First-principles data

formula	system	functional	remark	result
bare Cu$_{2}$O(111) surface	C atom (in C3H7Cl2Si; bonded to 2 H and 2 C) of reacted Si(nPr)Cl3 (split into C3H7Cl2Si (on Cu and O) and Cl (on Cu)), surface coverage 0.81 nm⁻²	r2SCAN ΔSCF on r2SCAN+rVV10 geometries	not checked against measurements; another termination may be more stable; the surface is metastable, as it has a lower form; includes a rearrangement of the slab; other products may be lower	core-level C 1s binding-energy shift (relative to C bonded to 2 H and 2 C in gaseous Si(nPr)Cl3) -0.60 eV; initial-state part of the C 1s shift (relative to C bonded to 2 H and 2 C in gaseous Si(nPr)Cl3) 0.76 eV; final-state (screening) part of the C 1s shift (relative to C bonded to 2 H and 2 C in gaseous Si(nPr)Cl3) -1.36 eV
(10$\bar{1}$0)-oriented AlN whose outermost Al atoms each carry one NH$_{2}$ and whose outermost N atoms each carry one H	C atom (in C3H10AlN2O; bonded to H, O and 2 C) of the adsorbed product of the step N-AlMe(OiPr)* + N2H4 → N-Al(OiPr)(NHNH2)* + CH4 (earlier: AlMe2(OiPr) monomer binds at N-H and loses Me as CH4), surface coverage 1.08 nm⁻²	PBEsol ΔSCF on r2SCAN+rVV10 geometries	not checked against measurements; the product may have lower forms	carbon 1s core-electron binding energy shift (ΔCEBE) relative to C bonded to H, O and 2 C in gaseous (CH3)2AlOCH(CH3)2 -1.06 eV
amorphous Si$_{3}$N$_{4}$ with areal densities of 4.3 × 10¹⁴ NH$_{2}$/cm² and 4.3 × 10¹⁴ NH/cm²	C atom (in a molecule with no bond to the surface; bonded to 3 H and C; one of 2 alike) of intact adsorbed Ru(EtCp)2, surface coverage 0.86 nm⁻²	r2SCAN ΔSCF on r2SCAN+rVV10 geometries	not checked against measurements; one small patch, and a learned potential made the glass; the surface is metastable, as it has a lower form	core-level C 1s binding-energy shift (relative to C bonded to 3 H and C in gaseous Ru(EtCp)2) -1.13 eV; initial-state part of the C 1s shift (relative to C bonded to 3 H and C in gaseous Ru(EtCp)2) -0.25 eV; final-state (screening) part of the C 1s shift (relative to C bonded to 3 H and C in gaseous Ru(EtCp)2) -0.88 eV
hydroxylated α-Al$_{2}$O$_{3}$(0001) (15.3 bridging OH/nm²)	C atom (in a molecule with no bond to the surface; bonded to 4 C) of intact adsorbed tBuCOOH, surface coverage 0.73 nm⁻²	HSE06 ΔSCF on r2SCAN+rVV10 geometries	not checked against measurements	core-level C 1s binding-energy shift (relative to C bonded to 4 C in gaseous tBuCOOH) -1.11 eV
HfO$_{2}$(001) (monoclinic, hydroxylated, bridging OH at 7.6 nm⁻²)	C atom (bonded to H and 2 C; one of 5 alike) of intact adsorbed aniline, surface coverage 0.95 nm⁻²	PBEsol ΔSCF on r2SCAN+rVV10 geometries	not checked against measurements	carbon 1s core-level binding-energy shift relative to C bonded to H and 2 C in gaseous aniline, a mean over 5 such atoms -0.11 eV
α-cristobalite SiO2(101) with 2.4 OSiMe3 and 2.4 OH per nm²	C atom (in a molecule with no bond to the surface; bonded to 2 H and 2 C) of intact adsorbed (3-aminopropyl)triethoxysilane, coverage 0.61 per nm²	PBEsol ΔSCF on r2SCAN+rVV10 geometries	not checked against measurements; one of several forms of this termination	core-level C 1s binding-energy shift (relative to C bonded to 2 H and 2 C in gaseous APTES) -0.54 eV
adsorbate-free Ni(111)	C atom (in C6H5CoO; bonded to O and Co, and to 3 Ni of the surface) of the adsorbed product of the step CoCp(CO)2 → Co(C5H5)(CO)* + CO*, surface coverage 1.20 nm⁻²	PBEsol ΔSCF on r2SCAN+rVV10 geometries	not checked against measurements; the product may have lower forms	C 1s binding energy shift vs. C bound to O and Co in gaseous CpCo(CO)2 (adsorbate-free surface's work function added) -2.14 eV
bare Ti(0001)	C atom (in C2H3O; bonded to 3 H and C) of reacted acetic acid (split into C2H3O (on Ti) and OH (on Ti)), coverage 0.84 per nm²	RPBE ΔSCF on r2SCAN+rVV10 geometries	not checked against measurements; other products may be lower	C 1s binding energy shift with respect to C bound to 3 H and another C in gaseous AcOH (adsorbate-free surface's work function added) -2.14 eV